gas-phase reaction MoOCl4 + SiF(OH)(OSiH3)2 → Mo(OSiF(OSiH3)2)(OH)Cl4, second reactant: a molecular model of a silanol beside a fluoride; surface modeled: silica; ωB97M-V//ωB97X-D3(BJ) (remark: not checked against measurements); molar reaction enthalpy Δ$_r$H at T = 298 K: 44.8 kJ mol⁻¹; reaction Gibbs free energy (T = 100 °C, p = 1 bar): 122.7 kJ mol⁻¹; reaction Gibbs free energy (T = 200 °C, p = 1 bar): 143.5 kJ mol⁻¹; reaction Gibbs free energy (T = 300 °C, p = 1 bar): 164.1 kJ mol⁻¹; reaction Gibbs free energy (T = 400 °C, p = 1 bar): 184.4 kJ mol⁻¹
amorphous GeO2, reaction Ge-O + H2O → Ge-OH + H-O of one molecule with one Ge-O bond, at one 1.75 Å bond picked for a low transition state, with the attacked Ge bonded to 4 O, and the leaving O to 2 Ge at an angle of 126° to the bond; r2SCAN+rVV10 (remark: this method missed its lab check on reaction energies; a learned potential made the glass); Gibbs energy of reaction Δ$_r$G (25 °C, all partial pressures 1 bar): -0.23 eV; Gibbs energy of reaction Δ$_r$G (400 °C, all partial pressures 1 bar): 0.37 eV; Gibbs energy of reaction Δ$_r$G (900 °C, all partial pressures 1 bar): 1.12 eV
exchange reaction HfF$_4$(g) + AlH$_3$(g) → HfHF$_3$(g) + AlH$_2$F(g); ωB97X-D3(BJ); length of the first reactant's hafnium–fluorine bond undergoing reaction: 1.90 angstrom; Mayer bond index for the Hf-F bond that reacts in the first reactant: 0.98; q(Hf) (Hirshfeld, reactant 1): 1.07 e; r(Al-H) for the reacting bond of reactant 2: 1.59 angstrom; Mayer bond index for the Al-H bond that reacts in the second reactant: 0.95; Hirshfeld (stockholder) charge of aluminum in the second reactant: 0.49 e
second transition state in the aqueous cleavage of the Si-O bond of Si(OSiH3)F2-OSiH3 (a cluster model of SiO2) by H2O2 (keeping its O-O bond), 3 further explicit waters, etchant at 1 mol/L, associative path; at this point: Si-O breaks and H transfer; ωB97M-V/SMD//B3LYP-D4; Si-O Wiberg bond order (bond to the leaving group): 0.20; IAO net charge q(Si) of the central atom: 2.01 e; leaving-oxygen IAO charge: -0.88 e
RuCp2 on bare Rh(111), undissociated, 1.01 molecules/nm²; r2SCAN+rVV10 (remark: partly dissociated, with a bond stretched by over 18%; at best metastable, as a reacted form is lower in r2SCAN+rVV10); net QTAIM charge of the adsorbate: -0.02 e; adsorption-induced work function change: -1.54 eV
first intermediate in the aqueous cleavage of the Ga-O bond of Ga(OH)2(H2O)-OGa(OH)2(H2O) (a cluster model of Ga2O3) by HF2⁻ with NH4⁺, 3 further explicit waters, etchant at 1 mol/L, its parts already together, a path on which the metal first binds the new group; at this point: with the bond whole and a new group other than water on the metal; ωB97M-V/SMD//B3LYP-D4; Ga-O Wiberg bond order (bond to the leaving group): 0.50; IAO net charge q(Ga) of the central atom: 1.41 e; leaving-oxygen IAO charge: -0.84 e; Ga–F Wiberg index for the newly created bond: 0.58
additional C atom in a-Ti$_{42}$Si$_8$N$_{50}$, mean over sampled cells, zero-point vibrations neglected; PBEsol on rescaled r2SCAN geometries (remark: not checked against measurements; the glass itself settled at a saddle, which makes this unsure; a site's energy may be too low, if the glass itself settled; for H in metallic glasses such barriers are mostly above the measured ones; a learned potential made the glass); activation barrier for diffusion: 3.44 eV
beta-trisilicon tetranitride (P6$_3$/m, hexagonal), titanium-on-silicon substitution, charge -1, spin 1/2, about Cs symmetry, nucleus: Ti with 4 N at 1.93 to 1.99 Å, part of the defect and with the most spin; DD-PBE0 on HSE06 geometries (remark: not checked against measurements); C$_Q$(⁴⁷Ti): 35.7 MHz